vdW-DF-cx predicts that ordered ZrSi0.5Ge0.5 in Immm has an electronic DOS in a window of about ±0.2 eV centered on the Fermi energy of 0.418 states/eV per atom and an average Fermi velocity of 4.296 10⁵ m/s. DFT-PBEsol gives ordered CuCoAs0.5Sb0.5 in P4mm an electronic DOS in a window of about ±0.2 eV centered on the Fermi energy of 0.824 states/eV per atom and a largest atomic spin magnetic moment of 0.015 Bohr magnetons. DFT-r2SCAN gives NiIrSi2 in Pmn21 (sheared by +2.25% between the [100] and [001] axes) an electronic DOS in a window of about ±0.2 eV centered on the Fermi energy of 0.157 states/eV per atom, a strain energy of 2.591 meV/atom and a shear stress of 2.772 GPa. DFT-PBEsol predicts that AgC6 in P6/mmm has an electronic DOS in a window of about ±0.2 eV centered on the Fermi energy of 0.129 states/eV per atom. revPBE gives Pd2PtTiSi4 in Pm (under 10 GPa) an electronic DOS in a window of about ±0.2 eV centered on the Fermi energy of 0.438 states/eV per atom. SCAN predicts that WNbS4 in P-6m2 (biaxially strained by +3% in the (0001) plane) has an electronic DOS in a window of about ±0.2 eV centered on the Fermi energy of 0.447 states/eV per atom. SCAN gives RuCoSi4 in R-3m (at 10 GPa) an electronic DOS in a window of about ±0.2 eV centered on the Fermi energy of 0.312 states/eV per atom. DFT-r2SCAN predicts that MoReTe4 in P-6m2 has an electronic DOS in a window of about ±0.2 eV centered on the Fermi energy of 0.313 states/eV per atom, a spin polarization near the Fermi level of 79.09 % and a largest atomic spin magnetic moment of 0.902 Bohr magnetons. DFT-PBE gives NbVN2 in Pmma (+1.5% biaxial strain in the (010) plane, other dimensions held) an electronic DOS in a window of about ±0.2 eV centered on the Fermi energy of 0.326 states/eV per atom, a strain energy of 9.995 meV/atom and an average in-plane stress (tensile positive) of 10.89 GPa. RPBE predicts that SnNi3PbS2 in R-3m (biaxially strained by -1.2% in the (0001) plane) has an electronic DOS in a window of about ±0.2 eV centered on the Fermi energy of 0.512 states/eV per atom, a strain energy of 1.331 meV/atom and an average in-plane stress (tensile positive) of -0.983 GPa. DFT-PBE predicts that ReMgSr2O6 in Fm-3m (sheared by +3.6% between the [001] and [110] axes) has an electronic DOS in a window of about ±0.2 eV centered on the Fermi energy of 0.366 states/eV per atom, a spin polarization near the Fermi level of 75.71 %, a largest atomic spin magnetic moment of 0.733 Bohr magnetons, a strain energy of 3.967 meV/atom and a shear stress of 2.798 GPa. DFT-PBE gives Fe3Cr3Ge2 in Amm2 an electronic DOS in a window of about ±0.2 eV centered on the Fermi energy of 0.888 states/eV per atom, a spin polarization near the Fermi level of 2.58 % and a largest atomic spin magnetic moment of 1.914 Bohr magnetons.